Calculated properties

Calculations on Co₂C in No. 58 with MACE-MPA-0 (machine-learned potential) yield a formation enthalpy of 0.11 eV atom⁻¹. In experiments on it, the formation enthalpy is 16.7 kJ/mol, or 0.0577 eV/atom (298 K).

With DFT (PBEsol), we obtain for S incorporated on the Br sublattice (S_Br) (site 2 of 2) in Ba₄GeBr₄ in No. 215 (dopant: S, 6.25%) a cell parameter a of 7.420 Å, a mean dopant–neighbour distance over the 4 closest atoms of 2.975 Å and a relative variation of the volume per atom of -0.408 %.

With DFT-LDA, we obtain for a TiSi₃C₄(112̄0) slab in No. 156 (7.8 Å thick layer) an IP of 4.96 eV.

With DFT (PBE), we obtain for TaNbTiSi6 in P2 an average DOS within approximately ±0.4 eV of the Fermi level of 0.286 states/eV per atom.